formula & space group & system & functional & remark & result \\
\hline
reaction Mo(acac)* + O* → Mo(CH3C(O)CHC(CH2)O)* + OH* on Mo(321) & - & acac: acetylacetonate & harmonic transition-state theory on RPBE//rev-vdW-DF2 & the barrier may be too low, as DFT didn't follow the whole path & log10 of the forward rate constant in s⁻¹ (200 °C, per site at unit coverages) 1.8; log10 of the forward rate constant in s⁻¹ (300 °C, per site at unit coverages) 3.7; log10 of the forward rate constant in s⁻¹ (400 °C, per site at unit coverages) 5.0; log10 of the backward rate constant in s⁻¹ (300 °C, per site at unit coverages) 4.4 \\
a-Si$_3$N$_4$ with 4.3 NH$_2$/nm² and 4.3 NH/nm² & - & Hf(NO3)4 adsorbed on a full inhibitor layer of acetic acid (bound by AcOH + NH2* → C2H3O2* + NH3; 4.3 per nm²), less one molecule per cell,, 1.16 nm² supercell & rev-vdW-DF2//r2SCAN+rVV10 & not checked against measurements; one patch of a glass that a learned potential made; the slab has a lower form & molecular adsorption energy (negative if bound) -1.07 eV \\
ferroelectric LiNbO$_3$ & - & La$_\text{Li}$ defect & HSE06 hybrid DFT & less sure for a partly filled d or f shell; the host's gap is unsure & transition level above valence band (+2/+1) 4.35 eV; transition level below conduction band (+2/+1) 0.88 eV \\
initially bare AlN(10-10), after adsorbing 2.2 HBr per nm² & - & 0.93 nm² cell & r2SCAN+rVV10 & from a provisional projection & mean H-N ICOHP (added H bonded to 1 N) -8.50 eV; mean H-N bond order ICOBI (added H bonded to 1 N) 0.82 \\
amorphous TiO2 & - & reaction Ti-O + NH3 → Ti-NH2 + H-O of one molecule with one Ti-O bond, at one 1.78 Å bond picked for a low transition state, with the attacked Ti bonded to 5 O, and the leaving O to 2 Ti at an angle of 131° to the bond & rev-vdW-DF2 on r2SCAN+rVV10 geometries & barely checked against measurements; a learned potential made the glass; other bonds change too; probably about 0.2 eV too low, to judge by coupled cluster on molecules; the search is unsure in glasses with a metal; the attacked bond doesn't fully break & transition-state energy (relative to the free gas and the empty glass) 0.67 eV; activation barrier (from the molecule's lowest state beside the bond) 1.10 eV \\
monoclinic HfO2 & P21/c & interstitial N next to interstitial N, charge -1, spin 1/2, about Ci symmetry, nucleus: O with 4 Hf at 2.13 to 2.35 Å, 2.57 Å from the atom with the most spin, mean of 2 alike & PBEsol on HSE06 geometries & - & isotropic ¹⁷O hyperfine coupling a -0.96 MHz; axial ¹⁷O hyperfine coupling b (A∥ = a + 2b) -0.60 MHz; quadrupole coupling eQVzz/h of ¹⁷O 0.42 MHz; net spin on the atom (in its Voronoi cell) 0.003 electrons \\
gaseous Hf(NMe2)3(OSiMe3) & - & - & PBE0-D3(BJ) & - & dipole moment 0.31 D; HOMO energy -5.94 eV; calculated HOMO-LUMO gap 5.58 eV; zero-point energy 940.9 kJ/mol; standard entropy at 298 K 723 J/(mol K); harmonic wavenumber of the strongest infrared band 986 cm-1 \\
hexafluoroacetylacetone (enol) adsorbed on Ge(100)-(2×1), with one H on each dimer atom & - & coverage 0.78 per nm², intact & ωB97M-V//r2SCAN+rVV10 & not checked against measurements & adsorption energy (negative if bound) -0.50 eV \\
non-crystalline InGaZnO$_4$ carrying 6.9 OH per nm² of surface & - & N atom (in C11H24N3Zr; bonded to H, 2 C and Zr; donating an H bond to O) of reacted ZrCp(NMe2)3 (turned into C11H24N3Zr (with H from the slab, on Ga and O)), surface coverage 0.86 nm⁻² & PBEsol ΔSCF on r2SCAN+rVV10 geometries & its lab check passed, but had no case like this; one small patch, and a learned potential made the glass; the surface is metastable, as it has a lower form; other products may be lower & core-level N 1s binding energy (from the vacuum level of the adsorbate-free surface, calibrated to one measured line) 404.62 eV \\
gaseous tantalum pentabromide (TaBr5) & - & Ta atom (bonded to 5 Br), one molecule in free space & r2SCAN on r2SCAN+rVV10 geometries & - & Bader charge of Ta (ground state) 2.20 e; Bader charge of Ta (with the core hole, counting its charge) 1.80 e \\
hexagonal ZrB$_2$ & P6/mmm & Al$_\text{i}$ defect & optB86b-vdW on r2SCAN geometries & not checked against measurements; may not be converged with the cell's size; it pushes an atom of B off its site & solution energy (against bulk Al) 7.96 eV \\
amorphous indium gallium zinc oxide with an atomic ratio of In:Ga:Zn = 1:1:2 & - & Zn atom (neighbours O at 1.88, 1.93 and 2.16 Å; H at 1.67 Å; nearest metal In at 3.00 Å; 1.67 Å from the defect) at interstitial H (charge -1; as H on metal; nearest metals Zn at 1.7 Å, Zn at 1.9 Å, In at 2.2 Å, Zn at 2.7 Å and Ga at 3.5 Å) & r2SCAN meta-GGA & not checked against measurements; a learned potential made the glass; usually not the lowest form at this charge; without the cell's charged background, about 0.2 eV higher per unit of positive charge; with the core hole its sign may differ & initial-state Zn 1s binding-energy shift (relative to its element's mean in the defect-free film) 0.41 eV; initial-state Zn 1s binding-energy shift (relative to the same atom without the defect) -0.46 eV \\
the gas-phase dissociation SiCl(NMe2)3 → SiCl(NMe2)2 + NMe2 & - & - & r2SCAN-D4//ωB97X-D3(BJ) & not checked against measurements & bond dissociation energy at 0 K 3.80 eV \\
the aqueous cleavage of the Ge-Ge bond of GeH(SiH3)2-GeH3 (a cluster model of SiGe) by HF2⁻ & - & 3 further explicit waters, etchant at 1 mol/L, direct path with no adduct & ωB97M-V/SMD//B3LYP-D4 & this method missed its lab check; no saddle was found, so a constrained structure stands in for it; a structure keeps a stray imaginary mode & electronic energy of the second transition state relative to the separated reactants (Ge-O forms and H transfer) 116.2 kJ/mol \\
noncrystalline SiO$_2$ surface with 4.1 OH per 100 Å² & - & etch step (*O)3SiF + HBr(g) → (*O)2SiBrF + *OH (HBr breaking the Si-O back bond), at the Si atom initially bonded to one F (1.56 Å) and three O (1.61, 1.62, 1.63 Å), 1.63 Å bond cleaved, 1.45 nm² surface cell & transition-state theory on HSE06-D3(BJ)//r2SCAN+rVV10 & r2SCAN+rVV10 missed its lab check on barriers; one patch of a glass that a learned potential made; one site of one small amorphous model; the surface is metastable, as it has a lower form & log10 of the rate of crossing the barrier in s⁻¹ (from the gas at 1 Torr, per free site, 250 °C) -5.7; log10 of the rate of crossing the barrier in s⁻¹ (from the gas at 1 Torr, per free site, 600 °C) -2.4; log10 of the rate constant of crossing the barrier in s⁻¹ (from the adsorbed state, 25 °C) -11.8; log10 of the rate constant of crossing the barrier in s⁻¹ (from the adsorbed state, 250 °C) -1.8; log10 of the rate constant of crossing the barrier in s⁻¹ (from the adsorbed state, 600 °C) 3.5 \\
NiSi2 & Fm-3m & free-standing 1.71 nm thick (110) film, 9 atomic layers, 300 K, current along [001] & PBEsol on rescaled r2SCAN geometries & not checked against measurements & ballistic conductance per width 11.9 G₀/nm; ballistic conductance per cross-sectional area 0.537 ×10¹⁵ S/m²; ratio to the bulk's ballistic conductance per area 0.973; ratio to the bulk's conductivity (at the same constant relaxation time) 0.795 \\